Simulation summary

Mg3 O6 Sn2 Zn1 (P4mm, no. 99) by DFT-r2SCAN => directional harmonic mean hole mass ⟨1/m_h*⟩⁻¹ 2.227 m₀
Al8 Ca1 Y3 (R3m, no. 160) by DFT-HSE06 => mean density of states in a window of roughly ±0.4 eV centred on E_F 0.423 states/eV per atom